formula	case	theory	remark	quadrupole coupling C_Q of ¹⁷O [MHz]	field-gradient asymmetry η
a-InGaZnO$_4$	O atom (bonded to 2 In, 1 Ga and 1 Zn at 1.84 to 2.29 Å), defect-free, quenched sample 3	r2SCAN meta-GGA	such values missed their lab check; a learned potential made the glass	-1.59	0.34